Crystal; Space group; Case; Method; Remark; Result
ordered Al0.5Ga0.5; Amm2; substitutional Cd on the Al site (Cd_Al) (next to 8 Al and 2 Ga), 1/15 substitution; GGA-PBEsol; -; substitution energy 0.3 eV
Sc2CrSbO8; Cmmm; neutral Sc vacancy, 24-atom cell; HSE06; doubtful; calculated widest gap near the Fermi level 0.821 eV